With RPBE on r2SCAN geometries, we obtain for one impact of a neutral 5 eV F atom on bare Si(100)-p(2×2) surface with asymmetric dimers (incidence along the surface normal, lateral distance 1.79 Å to an Si atom at the top and 0.84 Å to an Si atom 1.4 Å below the top, slab temperature 0 K) (remark: not checked against measurements; one trajectory, not a mean; too near zero to tell its sign) a lasting energy change (of the relaxed slab holding the F and whatever left it, at rest, over the untouched slab and the free projectile) of -0.20 eV.

With r2SCAN, we obtain for one impact of a neutral 5 eV F atom on restructured form of amorphous SiO2 with F (impacting along the normal, with in-plane distances of 0.56 Å from F (1.4 Å below the surface top) and 0.92 Å from Si (2.3 Å below the surface top), at 0 K) (remark: not checked against measurements; one trajectory, not a mean; a learned potential made the glass) a lasting energy change (of the relaxed slab holding the F and whatever left it, at rest, over the untouched slab and the free projectile) of -0.65 eV.